First-principles data

We ran optB88-vdW on rev-vdW-DF2 geometries on an ordered monolayer of the aminosilane C12H29NSi (O-H* + R-SiMe2(NMe2) → O-SiMe2R* + HNMe2, R = octyl) on Si(111), with one OH on each top Si atom (remark: not checked against measurements; a small difference, which magnifies errors) and found that its reaction energy ΔEr per molecule inserted into the monolayer (from 2.23 to 2.61 molecules/nm², negative if downhill) is -1.8 eV.
We ran PBE0-D3(BJ)//ωB97X-D3(BJ) on the reactant complex of the gas-phase ligand exchange W((CH3)3CN)2(N(CH3)2)2 + SiH2Cl2 → W((CH3)3CN)2(N(CH3)2)Cl + SiH2ClN(CH3)2 (singlet) (remark: not checked against measurements) and found that its ΔH(298 K) relative to separated reactants is -23.1 kJ mol⁻¹.
When the reaction Zr* + 4 F* + 4 H2O(g) → Zr vacancy + Zr(OH)4(g) + 4 HF(g) at a top Zr atom (originally bonded to 6 F; already out on the surface, 6.4 Å from its lattice site) on fluorinated monoclinic ZrO2(-111), with 18.0 F per nm² (in a rebuilt form of the surface, 1.33 nm² cell) is calculated with RPBE//r2SCAN+rVV10 (remark: r2SCAN+rVV10 missed its lab check on which materials etch; the surface has many rebuilt forms, and lower ones may exist; the surface is metastable, as it has a lower form), the ΔE_overall per atom removed is 3.40 eV.
When an O atom (bonded to 1 In and 3 Zn at 1.98 to 2.19 Å) in amorphous In-Ga-Zn oxide (In:Ga:Zn = 5:1:6) (defect-free, quenched sample 6) is calculated with r2SCAN with semicore states (remark: such values missed their lab check; a learned potential made the glass), the ¹⁷O quadrupolar coupling constant C_Q is 2.77 MHz.